Simulation summary

Ba2Au5Sb3 (P-4m2) was studied in hybrid DFT (HSE06), where its electronic DOS in a window of about ±0.4 eV centered on the Fermi energy equals 0.295 states/eV per atom.
Within DFT (PBEsol), a Ge_{Ga} center in HfTaGaC (P-3m1) (1 in 8) is found to have an energy of substitution of -0.20 eV.
Within DFT (PBEsol), CuZrF6 (C2/m) is found to have a largest on-site spin moment of 0.772 μB.
A neutral H_{i} center in AgBiW2O8 (C2/m) (24-atom cell) was studied in DD-r²SCANH, where its theoretical gap between the highest occupied and lowest unoccupied levels equals 2.345 eV, its total spin magnetic moment of the cell equals 1 μB and its largest on-site spin moment equals 0.773 μB.
As measured, Fe3Al (D03, Fm-3m) has an ordered moment of 1.46 μB (for Fe, Fe1 site). Within DFT (PBEsol), L12 Fe3Al (Pm-3m) is found to have an electronic DOS in a window of about ±0.4 eV centered on the Fermi energy of 0.743 states/eV per atom, a degree of spin polarisation around E_F of -21.78 % and a largest on-site spin moment of 2.269 μB.
Se substituting for As (next to 1 Al and 3 Ga) in Ga2Al4N3As3 (P3m1) (1 in 9) was studied in DFT (PBEsol), where its electronic DOS in a window of about ±0.4 eV centered on the Fermi energy equals 0.138 states/eV per atom.
Within DFT (r2SCAN), LaAu2ZnAl2 (P-3m1) is found to have an atomic volume of 20.1 Å³/atom.
SrNiGe2 (Cmmm) was studied in WC, where its electronic DOS in a window of about ±0.2 eV centered on the Fermi energy equals 0.508 states/eV per atom.
Within WC, an atomically thin sheet of BiSbSeTe2 (remark: doubtful) is found to have a conduction band minimum below the vacuum level of 4.41 eV.
Within DFT (r2SCAN), the (11-20) facet of SrAuBi (P-6m2) (9.5 Å film) is found to have an electron work function of 3.36 eV.
Within PBEsol+DMFT, FePdNi3 (P-1) is found to have a largest persistent d-electron local moment in the paramagnet of 2.639 μB and a largest instantaneous d-electron local moment of 2.832 μB.
Within DFT (r2SCAN), the (110) surface of Sr4AuGa (P4/mmm) (5.4 Å film) is found to have a surface energy per unit area of 0.47 J m-2.